First-principles data

atomic Br adsorbed on Si-terminated Mo3Si(110) precovered with 14.8 Si per nm², 1.35 nm² cell; RPBE//rev-vdW-DF2 (remark: the same calculation in rev-vdW-DF2 missed its lab check on clean surfaces; the surface itself rearranges; the layer has a lower arrangement that the search missed); energy of adsorption (negative = exothermic) -2.57 eV; coverage-induced change in adsorption energy from the clean surface (positive if weaker) -0.13 eV
intermediate of the gas-phase protolysis TaI5 + (CH3)2NNH2 → Ta(CH3N(CH3)NH)I4 + HI, singlet spin state, no reacting bonds other than H–N (old) and Ta–N (new); ωB97X-D3(BJ); molar entropy at 298 K and 1 bar referenced to the isolated reactants -184.1 J/(mol K); net Hirshfeld charge on the first reactant moiety -0.37 e
gaseous Cu(P(CH3)3)(NH2NH); ωB97X-D3(BJ); net dipole moment 5.61 D
an As dangling bond (backed by two Ga) with S in place of the As near the interface of Al2O3 on As-terminated GaAs(001), 0.7 Å into the GaAs from interface 1, the upper As-terminated (001) face of GaAs against Al2O3; r2SCAN meta-GGA (remark: one site in one model; not checked against measurements); passivation reaction energy (negative if exothermic) exchanging atoms with orthorhombic S8 and grey As (Fermi level at mid-gap of GaAs) -1.12 eV
gaseous SiCl4(NHMe2), name: tetrachloro(dimethylamine)silicon; binary-encounter-Bethe (BEB) theory on G0W0 levels//ωB97X-D3(BJ) (remark: not checked against measurements); electron energy at the peak of the ionisation cross section 70 eV
amorphous indium gallium oxide with an atomic In:Ga ratio of 3:1, O atom (bonded to 4 In; 3.38 Å from the defect) at an O vacancy holding one H (charge -1; as H on metal; the missing O was bonded to 4 In; nearest metals In at 2.0 Å, In at 2.3 Å, In at 2.3 Å, In at 2.3 Å and In at 3.6 Å); r2SCAN meta-GGA (remark: such values missed their lab check; a learned potential made the glass; it may ionize in a larger cell; metals trap two of the electrons, and in HSE06 such forms are almost never as stable as charge +1); ¹⁷O quadrupolar coupling constant C_Q -1.58 MHz; asymmetry parameter of the nuclear quadrupole interaction 0.56
WN [Pm-3m], Fe migration by the interstitial mechanism; PBEsol on r2SCAN geometries (remark: not checked against measurements; a lower path may be missing); migration barrier in all three dimensions 6.72 eV; solution energy at the highest saddle point, relative to bulk Fe 7.11 eV
yttrium-doped antipolar orthorhombic Pbca HfO₂ with 6.25% of cation sites taken by Y, 1.56% of O sites vacant for charge compensation and dopants filling consecutive adjacent cation planes normal to the polar-phase c axis, variable-cell relaxation to zero stress, Hf₃₀Y₂O₆₃ supercell; r2SCAN+rVV10; pseudocubic short-axis length 5.009 Å; middle pseudocubic lattice parameter 5.074 Å; length of the longest pseudocubic cell edge 5.230 Å
the aqueous conversion of [Bi(C6H5O2)(H2O)6]²⁺ (distorted pentagonal bipyramidal, singlet, ligand bound by 1 phenolic O, protonated at phenolic O) to [Bi(C6H5O2)(H2O)4]²⁺ (pentagonal pyramidal, singlet, ligand bound by 1 phenolic O and 1 phenolic OH, protonated at coordinated phenolic O), balanced by liquid water; ligand, in any protonation state: catecholate; PBE0-D3(BJ)/SMD//B3LYP-D4 with no outer waters (remark: not checked against measurements); change in standard Gibbs free energy at 25 °C -11.3 kJ/mol
bare Al(111), ordered monolayer of the alcohol C10H5F17O (R-OH → RO* + ½ H2, R = 1H,1H,2H,2H-perfluorodecyl), 2.9 molecules per nm², 1 per cell; BEEF-vdW on rev-vdW-DF2 geometries (remark: not checked against measurements); bare-substrate work function 4.26 eV
monoclinic HfO2 [P21/c], C on O's site next to Sn on Hf's site, on the O site with 3 Hf neighbours at a mean 2.08 Å, net spin 1 μB at charge +3 and 0 μB at charge +2; r2SCAN + one-dimensional multiphonon theory with HSE06 coupling (remark: it has rearranged away from the named sites; one charge is never the lowest (negative U); other routes probably dominate; such values missed their lab check badly, and real capture can be far faster); electron capture cross-section σn at 300 K via direct multiphonon emission, defect charge q = +3 before capture 3.4e-20 cm²
AgAlP₂Se₆ monolayer, CuInP₂S₆ structure type, with the ferroelectric distortion removed, ferroelectric-phase lattice kept; GGA-PBEsol (remark: not checked against measurements; it has no polar well); energy measured from the polar state 0.0 meV per 10-atom cell